With MS0, we obtain for W<sub>5</sub>Mo [P4/mmm] an average DOS within approximately ±0.2 eV of the Fermi level of 0.487 states/eV per atom.
With DFT (PBEsol), we obtain for SrCaInN [Cmcm] an average DOS within approximately ±0.2 eV of the Fermi level of 0.337 states/eV per atom, an isotropic shear modulus μ (Hill approximation) of 27.88 GPa, a Hill Young's modulus E<sub>H</sub> of 68.62 GPa, a Voigt-Reuss-Hill Poisson ratio ν<sub>VRH</sub> of 0.231, a polycrystalline longitudinal sound velocity of 4.198 km/s and a transverse acoustic velocity v<sub>T</sub> in polycrystalline form of 2.484 km/s.
With DFT (PBEsol), we obtain for a (100)-oriented slab of Ti<sub>2</sub>ZnAl<sub>3</sub> (thickness ≈ 8 Å, indices referred to the ordered cell) an average DOS within approximately ±0.2 eV of the Fermi level of 0.642 states/eV per atom.
Calculations on AgAuPdSn [F-43m] with r²SCAN+rVV10 yield an average DOS within approximately ±0.2 eV of the Fermi level of 0.326 states/eV per atom and a mean carrier speed at the Fermi energy of 10.29 10⁵ m/s.
Calculations on the (10-10) surface of ZrCoZn [P-62m] (5.9 Å film) with r2SCAN meta-GGA yield an average DOS within approximately ±0.2 eV of the Fermi level of 0.826 states/eV per atom.
Calculations on the Ti<sub>5</sub>NbCo<sub>6</sub> (001) surface [Immm] (film thickness 11.7 Å) with HSE06 hybrid DFT yield an average DOS within approximately ±0.2 eV of the Fermi level of 0.654 states/eV per atom.
Calculations on MgPb<sub>2</sub>Sn<sub>2</sub>S<sub>5</sub> [R3m] with r²SCAN+SOC yield an average DOS within approximately ±0.2 eV of the Fermi level of 0.018 states/eV per atom.
With r2SCAN meta-GGA, we obtain for the (001) surface of YCu4 [I4/mmm] (4.4 Å film) (remark: doubtful) an average DOS within approximately ±0.2 eV of the Fermi level of 0.576 states/eV per atom.
Calculations on YB6 [Pm-3m] with SCAN+rVV10 yield an average DOS within approximately ±0.2 eV of the Fermi level of 0.119 states/eV per atom.
With BEEF-vdW, we obtain for the Au<sub>6</sub>CuAl<sub>2</sub> (010) surface [Fmmm] (film thickness 11.2 Å) an average DOS within approximately ±0.2 eV of the Fermi level of 0.304 states/eV per atom.
Calculations on the Zr<sub>2</sub>IrPtSi<sub>2</sub> (100) surface [Pmn2<sub>1</sub>] (film thickness 3.9 Å) with r2SCAN meta-GGA (remark: doubtful: the average over energy may be far from the value at the Fermi level itself, and can even change the other way) yield an average DOS within approximately ±0.2 eV of the Fermi level of 0.784 states/eV per atom.
With r²SCAN+SOC, we obtain for the SrMg<sub>2</sub>Pt (11-20) surface [R3m] (film thickness 11.5 Å) (remark: doubtful) an average DOS within approximately ±0.2 eV of the Fermi level of 0.472 states/eV per atom.
Calculations on Y<sub>2</sub>Sc<sub>2</sub>Ge<sub>2</sub>N [I4/mmm] with r2SCAN meta-GGA yield an average DOS within approximately ±0.2 eV of the Fermi level of 0.791 states/eV per atom.
With N12, we obtain for LaAuGe [P-6m2] an average DOS within approximately ±0.2 eV of the Fermi level of 0.755 states/eV per atom and a mean carrier speed at the Fermi energy of 2.898 10⁵ m/s.
With rMS-RPBEl, we obtain for a sheet of Ta2Se [P4/nmm] (1 layer) an average DOS within approximately ±0.2 eV of the Fermi level of 0.700 states/eV per atom.
Calculations on Y<sub>3</sub>Ag<sub>2</sub>Si<sub>4</sub> [C2/m] with r2SCAN meta-GGA yield an average DOS within approximately ±0.2 eV of the Fermi level of 0.317 states/eV per atom.
With HSE06 hybrid DFT, we obtain for a (10-11)-oriented slab of Zn<sub>4</sub>Al (~10 Å thick ({733} of the parent cubic lattice), outermost Zn replaced by Cd) an average DOS within approximately ±0.2 eV of the Fermi level of 0.229 states/eV per atom.
Calculations on a (0001) film of Fe (about 8 Å thick) with AM05 yield an average DOS within approximately ±0.2 eV of the Fermi level of 1.490 states/eV per atom, a spin polarisation near the Fermi level of 5.59 % and a maximum atom-resolved spin moment of 1.173 Bohr magnetons.
Calculations on BaZn<sub>2</sub>Sb<sub>2</sub> [P4/nmm] with DFT (PBEsol) (remark: doubtful) yield an average DOS within approximately ±0.2 eV of the Fermi level of 0.353 states/eV per atom.
With r2SCAN meta-GGA, we obtain for the (010) surface of NbW [Cmmm] (11.3 Å film) an average DOS within approximately ±0.2 eV of the Fermi level of 0.781 states/eV per atom.
With DFT (PBEsol), we obtain for the SrAu<sub>3</sub> (11-20) surface [R-3m] (film thickness 7.0 Å) an average DOS within approximately ±0.2 eV of the Fermi level of 0.287 states/eV per atom.
With DFT (PBEsol), we obtain for the (110) surface of TiTaMoRh [F-43m] (6.6 Å film) an average DOS within approximately ±0.2 eV of the Fermi level of 0.931 states/eV per atom.
With GAM, we obtain for Mg<sub>7</sub>In<sub>2</sub> [P-31m] (remark: doubtful) an average DOS within approximately ±0.2 eV of the Fermi level of 0.338 states/eV per atom.
With r²SCAN+SOC, we obtain for Pt<sub>2</sub>Au [I4/mmm] an average DOS within approximately ±0.2 eV of the Fermi level of 0.992 states/eV per atom and a mean carrier speed at the Fermi energy of 3.749 10⁵ m/s.
Calculations on SrCuGe [P6<sub>3</sub>/mmc] with HSE06 hybrid DFT yield an average DOS within approximately ±0.2 eV of the Fermi level of 0.461 states/eV per atom.
With r2SCAN meta-GGA, we obtain for the Ta<sub>3</sub>In<sub>2</sub>Se<sub>6</sub> (10-11) surface [R32] (film thickness 10.1 Å) an average DOS within approximately ±0.2 eV of the Fermi level of 0.368 states/eV per atom.
With WC, we obtain for the (001) surface of Rh2Ni3 [Immm] (6.4 Å film) an average DOS within approximately ±0.2 eV of the Fermi level of 1.967 states/eV per atom, a spin polarisation near the Fermi level of -40.46 % and a maximum atom-resolved spin moment of 0.817 Bohr magnetons.
Calculations on the (100) surface of Fe4Pt2Pd3 [C2/m] (8.0 Å film) with HSE12s yield an average DOS within approximately ±0.2 eV of the Fermi level of 0.297 states/eV per atom, a spin polarisation near the Fermi level of -17.09 % and a maximum atom-resolved spin moment of 3.667 Bohr magnetons.
With HSE06 hybrid DFT, we obtain for the MgRh<sub>2</sub>Al (110) surface [P4/mmm] (film thickness 10.6 Å) an average DOS within approximately ±0.2 eV of the Fermi level of 0.288 states/eV per atom.
With DFT (PBEsol), we obtain for RuIr<sub>2</sub>Co [P4/mmm] an average DOS within approximately ±0.2 eV of the Fermi level of 1.118 states/eV per atom, a mean carrier speed at the Fermi energy of 4.409 10⁵ m/s, a spin polarisation near the Fermi level of -6.93 %, an isotropic shear modulus μ (Hill approximation) of 212.2 GPa, a Hill Young's modulus E<sub>H</sub> of 523.6 GPa and a second-order elastic constant C<sub>11</sub> of 655.3 GPa.
Calculations on the Ti<sub>2</sub>TaSi<sub>6</sub> (001) surface [C222] (film thickness 13.1 Å) with HSE06 hybrid DFT yield an average DOS within approximately ±0.2 eV of the Fermi level of 0.402 states/eV per atom.
Calculations on the Ti<sub>2</sub>Ta<sub>4</sub>Nb (010) surface [P-1] (film thickness 12.2 Å) with DFT (PBEsol) yield an average DOS within approximately ±0.2 eV of the Fermi level of 1.475 states/eV per atom.